First-principles data

Calculations on Ga$_4$As$_2$BiP (I-4) with r²SCAN yield a lowest zone-centre optic mode frequency (negative when imaginary) of 66.14 1/cm.
Calculations on Zr$_4$GeSi (I422) (biaxially strained by -3% in the (100) plane) with PBEsol yield a D(E) averaged from about 0.2 eV below to about 0.2 eV above E$_F$ of 0.474 states/eV per atom, an E$_{strain}$ of 30.71 meV per atom and a mean in-plane normal stress in the tension-positive convention of -8.950 GPa.